Formula, Case, Theory, Remark, Infrared intensity per cell for polarization perpendicular to the surface [km/mol]
low-cristobalite SiO2(101) (single-silanol coverage: 4.9 nm⁻²), "band of the umbrella of CH3 bonded to O (3 modes per cell) at the reacting site after the step O-H* + Hf(OMe)4 → O-Hf(OMe)3* + MeOH, 1.6 nm² cell", GGA-PBEsol, not checked against measurements; the product may have lower forms, 0.5
H-terminated Si(110) (apart from the reaction site), "band of the symmetric Si-H stretch of SiH3 bonded to Ge (2 modes per cell) at the reacting site after the step Si2H6(g) → SiH3* + SiH3* (at two bonded surface atoms (bare Ge and bare Ge)), 1.3 nm² cell", r2SCAN+rVV10, "not checked against measurements; this method's intensities are noisy on Si and Ge, and weak ones by twofold or more; the product may have lower forms", 43